First-principles data

Formula & Space group & Method & V/N [A^3/atom] \\
\hline
intermetallic BaPd$_2$Sn & Pmmn & DFT-r2SCAN & 26.0 \\
LuPd$_2$Si (lutetium palladium silicide) & Pnma & DFT-r2SCAN & 16.9 \\
UCs$_2$IBr$_5$ & I4mm & r2SCAN+U & 41.2 \\
C$_{14}$H$_{32}$B$_2$CoO$_{18}$ & P-1 & r2SCAN+rVV10 & 8.5 \\
intermetallic Co$_2$Pd & Fd-3m & DFT-r2SCAN & 12.4 \\
Na$_3$Tl$_3$MgCl$_8$ (sodium thallium magnesium chloride) & R-3m & r2SCAN+rVV10 & 27.1 \\
intermetallic Co$_2$Rh$_9$Ir & P4/mmm & DFT-r2SCAN & 13.4 \\
Ni2SnSb & P-6m2 & DFT-r2SCAN & 17.0 \\
Li$_2$HfN$_2$ (lithium hafnium nitride) & P-3m1 & DFT-r2SCAN & 9.9 \\
CsKMnI4 & P21/m & r2SCAN+U+rVV10 & 44.2 \\
intermetallic Co$_4$Ni$_8$Rh & C2/m & DFT-r2SCAN & 10.9 \\
intermetallic YScAgZn & F-43m & DFT-r2SCAN & 21.3 \\
Gd$_2$ICl$_5$ & Pm & r2SCAN+rVV10 & 26.8 \\
intermetallic La$_3$ScSn$_{12}$ & P4/mmm & DFT-r2SCAN & 26.8 \\
Sc2Nb3Si4 & Pnma & DFT-r2SCAN & 16.8 \\
BaSrMgSb$_2$ (barium strontium magnesium antimonide) & Cmc2$_1$ & r2SCAN+rVV10 & 35.4 \\